ωB97X-D3(BJ) run on gaseous SiFCl2I⁻, doublet, anion of: dichlorofluoroiodosilane finished: θ_max(Cl–Si–F) = 102 degrees, smallest angle subtended at silicon by its chlorine and iodine neighbours = 101 degrees, θ_max(Cl–Si–I) = 152 degrees, angle subtended at Si by F and I = 95 degrees